Computed values

HfZrN₂ [P4/mmm] by r²SCAN → electronic DOS in a window of about ±0.2 eV centered on the Fermi energy 0.305 states/eV per atom, mean Fermi velocity ⟨vF⟩ 10.24 10⁵ m/s
CdIBr [P4/nmm], in the unit cell of PbIBr by r²SCAN (remark: doubtful) → electronic DOS in a window of about ±0.2 eV centered on the Fermi energy 0.098 states/eV per atom